sapphire (alumina), Si-on-Al substitution, charge 0, spin 1/2, about C3 symmetry, nucleus: Al with 6 O at 1.85 to 1.97 Å, 3.14 Å from the atom with the most spin, mean of 3 alike | PBEsol on HSE06 geometries (remark: this charge is never the stable one) | e²qQ/h of ²⁷Al 1.81 MHz | net spin within the atom's Voronoi cell 0.003 electrons
w-aluminum nitride, defect pair of an O-on-N substitution and a vacancy on the N sublattice, charge -1, spin 1/2, about Cs symmetry, nucleus: Al with 2 N at 2.01 to 2.02 Å and 1 Al at 2.61 Å, with the most spin | PBEsol on HSE06 geometries | e²qQ/h of ²⁷Al -5.42 MHz | net spin within the atom's Voronoi cell 0.210 electrons